DFT results

DD-r²SCAN gives the $\mathrm{V_{O}}$–$\mathrm{H_{i}}$ center in ordered Hf$_{0.5}$Zr$_{0.5}$O$_2$ (space group #7) (O site, 2 Hf + 1 Zr neighbours at a mean 2.11 Å, net moment 0 μB at charge +3 and 1 μB at charge +2) (remark: one charge is never the lowest (negative U); the pair isn't bound at some charges; such values missed their lab check) a relaxation energy (charge +3, from the geometry of charge +2) of 1.23 eV, a Huang Rhys factor (charge +3, from the geometry of charge +2) of 41, an effective phonon energy (charge +3, along the +3/+2 configuration coordinate) of 25 meV, a relaxation energy (charge +2, from the geometry of charge +3) of 1.22 eV, a Huang Rhys factor (charge +2, from the geometry of charge +3) of 40 and an effective phonon energy (charge +2, along the +3/+2 configuration coordinate) of 26 meV.